Computed values

amorphous In-Ga-Zn-O (In:Ga:Zn = 1:4:1), O atom (bonded to 1 In and 2 Ga; 1.85 Å from the defect) at an O vacancy (charge +2; the missing O was bonded to 3 Ga; nearest metals Ga at 2.3 Å, Ga at 2.3 Å, Ga at 2.9 Å, Zn at 3.0 Å and Ga at 3.0 Å)
functional: r²SCAN
remark: such values missed their lab check; a learned potential made the glass; includes a lasting rearrangement of the glass; the sign means little, as η is near 1
C_Q (e²qQ/h) of ¹⁷O: 4.58 MHz
η (EFG): 1

interstitial Si near the interface of SiO2 on Si3N4, 6.6 Å into the amorphous Si3N4 from interface 2, bonded to 4 N at charge +4, bonded to 1 H + 2 N + 1 Si at charge -2
functional: HSE
remark: one site in one model; a metastable level; the glass itself may hold the carrier; its rebonding leaves an atom further out short of a bond; the defect moves or rebonds away from this site; not converged with the cell's size; this method missed its lab check
defect level (+3/+2) above E_V of a-Si3N4: 0.58 eV
thermodynamic transition level (+3/+2), energy below the conduction band minimum of amorphous Si3N4: 3.86 eV
defect level (+3/+2) above E_V of a-SiO2: 2.92 eV
thermodynamic transition level (+3/+2), energy below the conduction band minimum of amorphous SiO2: 4.55 eV